DFT (LDA) gives Zn3STeSe (space group No. 9) (remark: doubtful: it includes the strain energy of another functional's geometry) a mixing energy relative to Zn3SSe2 and Zn3STe2 in the Cc structure of 8.024 meV atom⁻¹.